According to PBEsol, TiRhNiAl (P4mm, no. 99) has a crystallographic density Dx of 7.438 g/cm3, an average nearest-neighbour interatomic distance of 2.553 angstrom, a lattice parameter a of 2.955 angstrom, a length of lattice vector c of 6.045 angstrom and a mean Ni-site bond distance (CN = 8) of 2.542 angstrom.